Calculated properties

r²SCAN+rVV10 predicts that an unsupported (111) nanosheet comprising 5 cationic layers of orthorhombic Pca21-Hf$_{0.5}$Zr$_{0.5}$O$_{2}$ (polar axis c, Hf and Zr in alternate planes, with 1 × (O replaced by N on the positive face and H⁺ added on the negative face) per 45 Å² cell) (remark: not checked against measurements) has a mean bond length of N bound to 4 cations inside the film of 2.13 Å and a mean Bader charge on N with 4 cation neighbors, film interior of -1.64 e.
r²SCAN+rVV10 gives a free-standing (110) film of 10 cation layers cut from rock salt (Fm-3m) GaN (2×2 cell, with 3 H2O taken up on each face per 50 Å² cell) (remark: not checked against measurements; the film's outer layers changed phase) an average bond length of 4-fold coordinated surface N of 1.93 Å, a ⟨q$_{Bader}$⟩ of surface N_4c of -1.61 e, a ⟨M–NH⟩ bond length for surface NH shared by 2 metal centers of 1.87 Å, a mean QTAIM charge of surface NH with 2 nearest-neighbour cations of -1.10 e, a ⟨M–NH⟩ bond length for surface NH shared by 3 metal centers of 1.93 Å and a mean QTAIM charge of surface NH with 3 nearest-neighbour cations of -1.07 e.